Computed values

| compound | theory | remark | result |
|---|---|---|---|
| the reaction Ru(C2H5)* + O* → Ru(C2H4)* + OH* on Ru(10-11) | harmonic transition-state theory on r2SCAN+rVV10//rev-vdW-DF2 | the same calculation in rev-vdW-DF2 missed its lab check on barriers | log10 of the forward rate coefficient in s⁻¹ per surface site at 200 °C, for unit coverages of the reactants 2.9; log10 of the forward rate coefficient in s⁻¹ per surface site at 300 °C, for unit coverages of the reactants 4.5; log10 of the forward rate coefficient in s⁻¹ per surface site at 400 °C, for unit coverages of the reactants 5.6; log10 of the site-normalized backward rate constant in s⁻¹ at unit coverages, 300 °C 6.4 |
| BHF* → BF* + H* on Mo(110) | harmonic transition-state theory on RPBE//rev-vdW-DF2 | - | log10 kf(200 °C) in s⁻¹ 12.5; log10 kf(300 °C) in s⁻¹ 12.5; log10 kf(400 °C) in s⁻¹ 12.5; log10 of the site-normalized backward rate constant in s⁻¹ at unit coverages, 300 °C 10.3 |